At the PBEsol with a finer k-mesh on r2SCAN+rVV10 geometries level, a short-circuited Pt(001)/PbTiO3(001)/Pt(001) capacitor with a tetragonal P4mm film (16 cation planes thick, ending in TiO2 below and PbO above, fcc Pt strained to fit the film, abrupt single-domain model, at the top electrode) (remark: the same calculation in r2SCAN+rVV10 missed its lab check; a band edge is near the Fermi level in r2SCAN+rVV10, so carriers may spill into the film; includes any change in the interface's bonding) shows a change in the electron barrier on polarization switching (pointing away from the electrode minus toward it) of 0.24 eV.
At the PBEsol on r2SCAN+rVV10 geometries level, a shorted capacitor of tetragonal (P4mm) BaTiO3 (001) between Au(001) electrodes (17 cation planes thick, ending in BaO, fcc Au strained to fit the film, abrupt single-domain model) (remark: the same calculation in r2SCAN+rVV10 missed its lab check; includes any change in the interface's bonding) shows a change in the electron barrier on polarization switching (pointing away from the electrode minus toward it) of 0.43 eV.
At the r2SCAN+rVV10 level, a shorted capacitor of tetragonal (P4mm) PbTiO3 (001) between SrO-ended SrRuO3(001) electrodes (17 cation planes thick, ending in TiO2, at -1% biaxial strain, cubic perovskite SrRuO3 strained to fit the film, abrupt single-domain model) (remark: this method missed its lab check; sensitive to spin; carriers spilled into the film in r2SCAN+rVV10, so barriers and fields reflect a pinned band edge, not the interface; includes any change in the interface's bonding) shows a change in the electron barrier on polarization switching (pointing away from the electrode minus toward it) of 1.80 eV, a change in the electron barrier on polarization switching (pointing away from the electrode minus toward it, scaled to a thick film) of 3.47 eV and an effective screening length of 0.152 Å.
At the PBEsol with a finer k-mesh on r2SCAN+rVV10 geometries level, a short-circuited Mo(110)/Hf0.5Zr0.5O2(001)/Mo(110) capacitor with a polar Pca2_1 film (8 cation planes thick, ordered alloy, bcc Mo strained to fit the film, abrupt single-domain model, polarization counted from cubic fluorite, with W in place of all the outermost cations and 1 O added for each outermost cation at its top interface, at the bottom electrode) (remark: the same calculation in r2SCAN+rVV10 missed its lab check; includes any change in the interface's bonding) shows a change in the electron barrier on polarization switching (pointing away from the electrode minus toward it) of 0.18 eV.
At the r2SCAN+rVV10 level, a capacitor at V = 0 (film: wurtzite GaN (0001), both electrodes: HfN (111) with N termination) (tFE = 8 cation layers, HfN (rock salt) strained to the FE, abrupt interfaces, single domain) (remark: this method missed its lab check; an electrode reconstructed; sensitive to the k-mesh; a band edge is near the Fermi level in r2SCAN+rVV10, so carriers may spill into the film; includes any change in the interface's bonding) shows a change in the electron barrier on polarization switching (pointing away from the electrode minus toward it) of -0.38 eV, a change in the electron barrier on polarization switching (pointing away from the electrode minus toward it, scaled to a thick film) of -0.37 eV and an effective screening length of -0.012 Å.
At the RPBE on r2SCAN+rVV10 geometries level, a short-circuited W(110)/Hf0.5Zr0.5O2(001)/W(110) capacitor with a polar Pca2_1 film (8 cation planes thick, ordered alloy, bcc W strained to fit the film, abrupt single-domain model, polarization counted from cubic fluorite, with Ta in place of all the outermost cations and 1/2 O added for each outermost cation at its top interface, at the top electrode) (remark: the same calculation in r2SCAN+rVV10 missed its lab check; includes any change in the interface's bonding) shows a change in the electron barrier on polarization switching (pointing away from the electrode minus toward it) of 0.69 eV.
At the LDA on r2SCAN+rVV10 geometries level, a short-circuited Ru(0001)/Hf0.5Zr0.5O2(111)/Ru(0001) capacitor with a polar Pca2_1 film (6 cation planes thick, ordered alloy, hcp Ru strained to fit the film, abrupt single-domain model, polarization counted from cubic fluorite, with Ta in place of all the outermost cations and 1/2 O added for each outermost cation at its top interface, at the top electrode) (remark: the same calculation in r2SCAN+rVV10 missed its lab check; includes any change in the interface's bonding) shows a change in the electron barrier on polarization switching (pointing away from the electrode minus toward it) of -0.08 eV.
At the PBEsol on r2SCAN+rVV10 geometries level, a short-circuited LaNiO3(001)/Hf0.5Zr0.5O2(001)/LaNiO3(001) capacitor with a polar Pca2_1 film and LaO-terminated electrodes (8 cation planes thick, ordered alloy, cubic perovskite LaNiO3 strained to fit the film, abrupt single-domain model, polarization counted from cubic fluorite) (remark: the same calculation in r2SCAN+rVV10 missed its lab check; the electrode is strained by up to 6.2%; an electrode reconstructed; includes any change in the interface's bonding) shows a change in the electron barrier on polarization switching (pointing away from the electrode minus toward it) of 0.30 eV.